First-principles data

Task: estimate the DFT (LDA) result for Ge4N4OS [Cm] (ε_[010] = +1%, uniaxial).
Answer: maximum distance from O to its first-shell neighbors 1.761 angstrom and mean strain normal to the load axis -0.196 %

Q: What does DFT-PBEsol give for O6Pb2TiZr [Pmm2] ((100) in-plane biaxial strain of +0.5%)?
A: The maximum distance from O to its first-shell neighbors is 2.110 angstrom and the strain perpendicular to the (100) plane is -0.389 %.